At the r²SCAN level, Sr2Ga2O5 (space group Pbca) shows an optical dielectric constant of 3.35, a vibrational part of the static dielectric constant of 7.82, a real part of the refractive index of 1.83, a birefringence magnitude of 0.011, a below-gap reflectance of 0.086 and an electronic polarizability volume of 13.5 Å³ per formula unit.